Computed values

monoclinic gallium sesquioxide, $\mathrm{Br_{O}}$, O site in a shell of 3 Ga, mean radius 1.91 Å, charge states +3 and +2 with net moments of 0 μB and 1 μB respectively by HISS (remark: one charge is never the lowest (negative U); this method missed its lab check) → (2+/3+) level relative to the valence band maximum 1.11 eV, (2+/3+) level's depth below the conduction band minimum 4.28 eV
bixbyite diindium trioxide, $\mathrm{Ag_{In}}$, In site in a shell of 6 O, mean radius 2.19 Å, charge states 0 and -1 with net moments of 0 μB and 1 μB respectively by DFT (r2SCAN) (remark: this method missed its lab check) → (1-/0) level relative to the valence band maximum 1.46 eV, (1-/0) level's depth below the conduction band minimum 0.21 eV